Calculated properties

formula; case; theory; remark; result
single Ne atom interacting with a perfect free-standing graphene monolayer; -; RPBE-D3(0) on r2SCAN+rVV10 geometries; r2SCAN+rVV10 missed its lab check on the few such cases measured; Ead at the equilibrium physisorption distance (negative means bound) -0.034 eV
AlMe2Cl adsorbed on Ru(0001), with a quarter layer of O in hcp hollows (2×2); molecular adsorption, coverage 0.99 nm⁻²; rev-vdW-DF2; not checked against measurements; adsorption energy relative to ½ [AlMe2Cl]2 -1.39 eV
bare GaP (001) slab with a mixed-dimer 2×4 reconstruction; reaction GaCH3(g) → GaCH3* (adsorption of a growth species), A = 2.36 nm² per surface cell; RPBE//r2SCAN+rVV10; "not checked against measurements; a bond of the slab itself opens"; energy of adsorption (negative when energetically favourable) -1.24 eV
DMAC on Ge(111) with every top-layer Ge atom capped by one H; molecular adsorption, coverage 0.80 nm⁻²; rev-vdW-DF2//r2SCAN+rVV10; not checked against measurements; adsorption energy relative to ½ [AlMe2Cl]2 0.15 eV
Al(CH3)3 adsorbed on the bare NiAl(110) surface; molecular adsorption, coverage 1.08 nm⁻²; rev-vdW-DF2; the same calculation in r2SCAN+rVV10 missed its lab check; adsorption energy relative to half a TMA dimer in the gas phase -0.46 eV
clean Si(001)-2×1; reaction Sb2(g) → Sb2* (adsorption of a growth species), 2.36 nm² cell; rev-vdW-DF2//r2SCAN+rVV10; not checked against measurements; energy of adsorption (negative when energetically favourable) -4.11 eV
GaN (0001) face covered with adsorbed hydrogen; reaction GaH(g) → GaH* (adsorption of a growth species), θ(H) = 3/4, in-plane cell area 1.05 nm²; rev-vdW-DF2//r2SCAN+rVV10; not checked against measurements; energy of adsorption (negative when energetically favourable) -2.08 eV
AlMe3 adsorbed on chlorinated α-Al2O3(0001), with 5.1 terminal Cl and 5.1 bridging OH per nm²; coverage 0.73 per nm², intact; rev-vdW-DF2//r2SCAN+rVV10; "not checked against measurements; at best metastable, as a reacted form is lower in r2SCAN+rVV10"; adsorption energy relative to half a TMA dimer in the gas phase 0.01 eV
pristine (110) facet of InP; reaction GaCl(g) → GaCl* (adsorption of a growth species), in-plane supercell area of 1.47 nm²; r2SCAN+rVV10; not checked against measurements; adsorption energy (negative if bound) -1.56 eV
AlMe2Cl adsorbed on hydroxylated hexagonal La2O3(0001), with 10.0 OH per nm²; coverage 0.83 per nm², intact; RPBE-D3//r2SCAN+rVV10; "not checked against measurements; one of several forms of this termination; the surface is metastable, as it has a lower form"; adsorption energy relative to ½ [AlMe2Cl]2 -1.93 eV
one Ar atom on free-standing monolayer h-BN with a single N vacancy; the relaxed defect's two sides differ, and one is called the upper; RPBE-D3(0) on r2SCAN+rVV10 geometries; r2SCAN+rVV10 missed its lab check on the few such cases measured; adsorption energy (in its physisorption well on the upper side, negative if bound) -0.085 eV
AlMe2Cl adsorbed on bare monoclinic WO3(001); molecular adsorption, coverage 0.92 nm⁻²; RPBE-D3//r2SCAN+rVV10; "not checked against measurements; at best metastable, as a reacted form is lower in r2SCAN+rVV10"; adsorption energy relative to ½ [AlMe2Cl]2 -0.56 eV